Computed values

crystal  space group  system  method  remark  magnetic moment per atom [μB/atom]  experiment
tetragonal Cu2GaMnSe4  I-42m  -  DFT-PBEsol  -  0.50  -
monoclinic Hf2O7Ti2  C2/m  constrained to the Lu2Hf2O7 lattice  DFT-PBEsol  -  0.18  -
RuPd3Ge2Si2  P4mm  -  BLYP  -  0.06  -
orthorhombic Fe3Ni  Immm  external pressure of 8 GPa  BLYP  -  2.02  -
cubic CsNiF3 (cesium nickel fluoride)  Pm-3m  -  PBEsol+U  not the ground state  0.41  CsNiF3 (phase not stated): saturation moment per atom 0.12 μB (4.2 K, not the form ordering near 2.7 K)
trigonal F6InMnV  P312  -2.4% strain applied along the [11-20] axis  DFT-r2SCAN  -  0.78  -
CoNiAl4O8  F-43m  -  DFT-PBEsol  not the ground state  0.36  -
tetragonal O4V2Zn  I41/amd  external pressure of 4 GPa  BEEF-vdW  -  0.00  -
orthorhombic Fe3Mn  Pmma  +3% strain applied along the [100] axis  DFT-PBEsol  -  1.81  -
tetragonal Co4Cu2NiRh  P4/mmm  constrained to the Ir2RhCo4Ni lattice  LDA (VWN)  -  1.02  -
cubic FeIr3  Pm-3m  ε_biax = +2.25% in the (111) plane  DFT-PBEsol  -  0.00  -
rhombohedral Al4AuGdGe2  R-3m  -  PBEsol+SOC  -  0.87  -